Calculated properties

According to RPBE//r²SCAN+rVV10, the reaction AsH2C(CH3)3(g) → AsHC(CH3)3* + H* (dissociative adsorption) at the two atoms of one dimer (bare Ge and bare Ge) on 2×1-reconstructed Ge(001), otherwise Cl-terminated (2.56 nm² supercell) (remark: not checked against measurements) has an E$_{ads}$ before reaction (negative = bound) of -0.76 eV and an energy of reaction, from isolated reactants to product of -0.56 eV. At the HSE06-D3(BJ)//r²SCAN+rVV10 level, the reaction Al-O-H* + GaMe3 → Al-O-GaMe2* + CH4 (next cycle's ligand exchange; following O-H* + AlMe3 → O-AlMe2* + CH4 and then O-AlMe2* + H2O → O-AlMe(OH)* + CH4 and then O-AlMe(OH)* + H2O → O-Al(OH)2* + CH4; the grafted Al is bonded to one O and one OH of the surface) on α-cristobalite SiO$_{2}$(101) with a single-silanol surface concentration of 4.9 × 10¹⁴ cm⁻² (cell area 1.63 nm²) (remark: not checked against measurements; the reference surface relaxed to a lower form; the starting fragment isn't quite the equation's) shows an adsorption energy E$_{ads}$ of the reactant (negative = exothermic) of -1.08 eV, an overall reaction energy ΔE (isolated reactants → isolated products) of -1.92 eV, a relative energy of the adsorbed product state before desorption (separated reactants = 0) of -2.15 eV and an energy required to desorb the gaseous product of 0.23 eV. According to r²SCAN+rVV10, the etch step (*Si)(*SiF)2SiF + Cl2(g) → (*Si)(*SiF)SiClF + *SiClF (Cl2 breaking the Si-Si chain bond) on fluorine-terminated silicon (110) with one Si-F bond per top-layer atom (cell area 1.25 nm²) (remark: not checked against measurements) has an adsorption energy E$_{ads}$ before reaction (negative = exothermic) of -0.28 eV and a ΔE$_{rxn}$ from isolated reactants to product of -1.80 eV. At the RPBE//r²SCAN+rVV10 level, the reaction N-Ta(NH2)(NMe2)3* + NH3 → N-Ta(NH2)2(NMe2)2* + HNMe2 (co-reactant's ligand exchange; following N-H* + Ta(NMe2)5 → N-Ta(NMe2)4* + HNMe2 and then N-Ta(NMe2)4* + NH3 → N-Ta(NH2)(NMe2)3* + HNMe2; the grafted Ta is bonded to one NH of the surface) on (0001)-oriented beta-Si$_{3}$N$_{4}$ with surface concentrations of 6.0 NH$_{2}$/nm2 and 6.0 NH/nm2 (cell area 1.50 nm²) (remark: not checked against measurements) shows an adsorption energy E$_{ads}$ of the reactant (negative = exothermic) of 0.18 eV, an overall reaction energy ΔE (isolated reactants → isolated products) of -0.40 eV, an energy of reaction ΔE$_{r}$ at the most favourable site studied (reactants and products both separated) of -0.53 eV, a relative energy of the adsorbed product state before desorption (separated reactants = 0) of 0.86 eV and an energy required to desorb the gaseous product of -1.26 eV.